DFT results

Crystal, Symmetry, Functional, Volume [Å³/atom]
Ti2TaNb2N5, C2/m, SevenNet-l3i5 (machine-learned potential), 10.4